First-principles data

DFT (r2SCAN) gives CdNaKO₂ in C2/m, monoclinic an abs(C_Q) for Na of 2.93 MHz, a highest nuclear quadrupole resonance frequency of sodium of 1.53 MHz, a principal EFG component V_zz at the Cd site of 31.3 ×10²¹ V/m² and a (V_xx − V_yy)/V_zz at the Cd site of 0.32.
DFT (r2SCAN) gives Cd₅HgO₆ in C2/m, monoclinic an ε″ (interband, 3 eV) of 3.9 and an ε″ (interband, 5 eV) of 4.4.
DFT (r2SCAN) predicts that Cu₂YCsP₂ in P3̄m1, trigonal has a formation energy per atom of -0.84 eV per atom.
r2SCAN+rVV10 shifted to the HSE06 gap predicts that InGeSe₃ in P3̄1m, trigonal has a calculated optical absorption onset relative to E_g of 0.68 eV, a direct absorption edge (α = 10 μm⁻¹) of 2.60 eV, an α_direct at λ = 589 nm of 1.4 per μm and a theoretical maximum power conversion efficiency of a 0.5 μm thick solar cell from direct absorption of 13.5 %.
DFT (r2SCAN) predicts that Al₃Y₅ in I4/mcm, tetragonal has a density of states at the Fermi level of 0.73 per eV per atom.
DFT (r2SCAN) gives MnNiPtZn in I-4m2 an ε″ (interband, 0.5 eV) of 18, an ε″ (interband, 0.75 eV) of 38, an ε″ (interband, 1 eV) of 60, an ε″ (interband, 1.25 eV) of 51, an ε″ (interband, 1.5 eV) of 40 and an ε″ (interband, 2 eV) of 34.
DFT (r2SCAN) predicts that cubic lithium antimonide has an average QTAIM atomic volume of Li of 3.9 Å3 and an average QTAIM atomic volume of Sb of 58.3 Å3.
DFT (r2SCAN) predicts that Mo₆BiSe₈ in R3̄, rhombohedral has a DOS at the Fermi level (SOC included) of 0.51 per eV per atom.